First-principles data

Q: What does PET-OMat-S (machine-learned potential) give for BeCdGe2As4 (I-4) (+2% uniaxial strain along [001], other dimensions held)?
A: The frequency of the lowest Γ-point optical mode (negative values denote imaginary frequencies) is 65.78 1/cm.